Calculated properties

r²SCAN predicts that the recoil ejection of SiCl from the surface of clean Si(100)-p(2×2) buckled-dimer surface after addition of 1.7 Cl atoms per nm² (whole SiCl group kicked along the outward surface normal, 3 Si–Si bonds to the surface, group's Si atom 1.93 Å below the topmost atom, 1.18 nm² cell, 0 K) (remark: Bader's method divides the host's own bonds unreliably) has a Bader charge on the kicked Si atom before the kick of 0.75 e and an average Bader charge on the bonded Si neighbours prior to recoil of 0.19 e.